Computed values

LuS2 [C2/m, monoclinic] by r2SCAN => lowest optical phonon at the zone centre (negative if imaginary) 68.40 cm⁻¹, mean electronic relative permittivity 6.477, long-wavelength refractive index (mean over directions) 2.545
V3Mo2 [R-3m, rhombohedral] by PBEsol => lowest optical phonon at the zone centre (negative if imaginary) 207.7 cm⁻¹
Cu3Hg2In3Te8 [P-4, tetragonal] by PBEsol => lowest optical phonon at the zone centre (negative if imaginary) 24.12 cm⁻¹
Ti5Pd [Cmmm, orthorhombic], +3% strain along [100], no Poisson relaxation by PBEsol => lowest optical phonon at the zone centre (negative if imaginary) 49.59 cm⁻¹
IrPt2Al2 [P-3m1, trigonal], at 20 gigapascals by HSE06 => lowest optical phonon at the zone centre (negative if imaginary) 148.6 cm⁻¹
SrCaHg2Sn2 [P3m1, trigonal] by r2SCAN => lowest optical phonon at the zone centre (negative if imaginary) 51.02 cm⁻¹
Cs3H2F [Immm], at 1.5 GPa by r2SCAN => lowest optical phonon at the zone centre (negative if imaginary) 45.25 cm⁻¹
Ge5C3 [I-42m, tetragonal] by GFN1-xTB (tight binding) => lowest optical phonon at the zone centre (negative if imaginary) 118.2 cm⁻¹
Si2Te [Cmcm, orthorhombic] by rVV10 => lowest optical phonon at the zone centre (negative if imaginary) 39.07 cm⁻¹
Li2CaOS [P4/mmm, tetragonal] by SevenNet-l3i5 (machine-learned potential) => lowest optical phonon at the zone centre (negative if imaginary) -112.1 cm⁻¹
MnAlSn [Pnma], -0.8% biaxial strain in the (001) plane by r2SCAN => lowest optical phonon at the zone centre (negative if imaginary) 101.4 cm⁻¹
GaAl3P3Sb [Cm], at 2 GPa by PBEsol => lowest optical phonon at the zone centre (negative if imaginary) 49.84 cm⁻¹
Al4SbN3 [P21] by PBEsol => lowest optical phonon at the zone centre (negative if imaginary) 90.73 cm⁻¹
AlB3As4 [R3m, rhombohedral], at 5 gigapascals by PBEsol => lowest optical phonon at the zone centre (negative if imaginary) 60.16 cm⁻¹
HfVAl2 [I4/mmm, tetragonal] by r2SCAN => lowest optical phonon at the zone centre (negative if imaginary) 90.59 cm⁻¹, resistivity from phonons at 300 K (in the basal plane) 17.60 μΩ cm, resistivity from phonons at 300 K (along c) 21.45 μΩ cm, electron-phonon coupling constant λ 0.353, electrons' mean free path at 300 K 8.255 nm
Ba2Ag2Al [Immm, orthorhombic], in the unit cell of Sr2Ag2Al by PBEsol => lowest optical phonon at the zone centre (negative if imaginary) 67.05 cm⁻¹